{"formula": "PdNi2Au3Sn6", "sg": "P-3m1, no. 164", "case": "(10-10) slab, t_film = 7.1 Å", "xc": "r2SCAN meta-GGA", "nearest-neighbor distance averaged over all atoms [Å]": 2.617, "distance between the top and bottom atomic planes of the slab [Å]": 5.649, "closest atom–atom distance [Å]": 2.569}
{"formula": "SmOs2", "sg": "P63/mmc, no. 194", "case": "(10-10) slab, t_film = 13.7 Å", "xc": "DFT (PBEsol)", "nearest-neighbor distance averaged over all atoms [Å]": 2.700, "distance between the top and bottom atomic planes of the slab [Å]": 12.76, "closest atom–atom distance [Å]": 2.414}
{"formula": "Mn2Fe4Co", "sg": "R3m", "case": "(11-20) surface, 3.6 Å film", "xc": "r2SCAN meta-GGA", "nearest-neighbor distance averaged over all atoms [Å]": 2.437, "distance between the top and bottom atomic planes of the slab [Å]": 2.852, "closest atom–atom distance [Å]": 2.181}
{"formula": "Sr2AuBi", "sg": "Fm-3m, no. 225", "case": "(110) slab, t_film = 8.3 Å", "xc": "HSE06 hybrid DFT", "nearest-neighbor distance averaged over all atoms [Å]": 3.354, "distance between the top and bottom atomic planes of the slab [Å]": 5.855, "closest atom–atom distance [Å]": 3.270}
{"formula": "HfTi2O", "case": "thin film exposing the (100) face, about 9 Å thick, orientation given in the ordered crystal's axes, with molybdenum in place of the outermost titanium", "xc": "DFT (PBEsol)", "nearest-neighbor distance averaged over all atoms [Å]": 2.151, "height difference Δz between the highest and lowest atoms [Å]": 7.037, "distance from a substituent to the closest unsubstituted atom of the slab [Å]": 2.144}
{"formula": "Sc5Co2", "sg": "C2/c, no. 15", "case": "(001) slab, t_film = 12.6 Å", "xc": "r2SCAN meta-GGA", "nearest-neighbor distance averaged over all atoms [Å]": 2.445, "distance between the top and bottom atomic planes of the slab [Å]": 11.39, "closest atom–atom distance [Å]": 2.290}
{"formula": "Ti2Ru4PtAl3", "sg": "R3m, no. 160", "case": "(11-20) slab, t_film = 4.3 Å", "xc": "r2SCAN meta-GGA", "nearest-neighbor distance averaged over all atoms [Å]": 2.485, "distance between the top and bottom atomic planes of the slab [Å]": 2.192, "closest atom–atom distance [Å]": 2.390}
{"formula": "La6C2N", "sg": "C2/m, no. 12", "case": "(010) slab, t_film = 7.3 Å", "xc": "DFT (PBEsol)", "nearest-neighbor distance averaged over all atoms [Å]": 2.374, "distance between the top and bottom atomic planes of the slab [Å]": 5.749, "closest atom–atom distance [Å]": 2.224}
{"formula": "Ta4W3", "sg": "Cm, no. 8", "case": "(010) slab, t_film = 4.8 Å", "xc": "r2SCAN meta-GGA", "nearest-neighbor distance averaged over all atoms [Å]": 2.602, "distance between the top and bottom atomic planes of the slab [Å]": 2.985, "closest atom–atom distance [Å]": 2.452}
{"formula": "B-Ta2O5", "sg": "C2/c, no. 15", "case": "(001) slab, t_film = 5.4 Å", "xc": "HSE06 hybrid DFT", "nearest-neighbor distance averaged over all atoms [Å]": 1.821, "distance between the top and bottom atomic planes of the slab [Å]": 5.277, "closest atom–atom distance [Å]": 1.728}
{"formula": "Nb2Co3Zn2", "sg": "R-3m, no. 166", "case": "(0001) slab, t_film = 12.6 Å", "xc": "DFT (PBEsol)", "nearest-neighbor distance averaged over all atoms [Å]": 2.447, "distance between the top and bottom atomic planes of the slab [Å]": 11.27, "closest atom–atom distance [Å]": 2.419}
{"formula": "Pt2PdIn4", "sg": "R-3m, no. 166", "case": "(10-11) slab, t_film = 10.8 Å", "xc": "r2SCAN meta-GGA", "nearest-neighbor distance averaged over all atoms [Å]": 2.702, "distance between the top and bottom atomic planes of the slab [Å]": 8.983, "closest atom–atom distance [Å]": 2.669}